First-principles data

r²SCAN run on KAuO2 [Cmce] finished: energy of formation = -0.92 eV/atom
r²SCAN+rVV10 run on lanthanum zinc sulfide (La2Zn2S5) [No. 55], without spin polarization finished: volume = 21.5 Å³/atom
r²SCAN run on gadolinium indium oxide (GdIn3O6) [No. 14] finished: volume = 13.2 Å³/atom
r²SCAN+rVV10 run on Mg2BiSe3F [No. 11] finished: net moment = 0.00 μB/atom
r²SCAN run on manganese aluminum silicide (Mn5Al2Si3) [No. 99] finished: energy of formation = -0.26 eV/atom
r²SCAN run on barium niobium cobalt arsenide (BaNb2Co2As4) [No. 38], without spin polarization finished: calculated band gap = 0.00 eV
r²SCAN run on LaHfFe2 [P3m1] finished: largest atomic moment = 2.71 μB, magnetisation = 0.53 T, size of the spin polarisation at Fermi level = 12 %, lead of parallel spins over the best other order = 6 meV per magnetic atom
r²SCAN+U run on nickel iron hafnium oxide (NiFeHfO5) [No. 9] finished: energy of formation = -2.15 eV/atom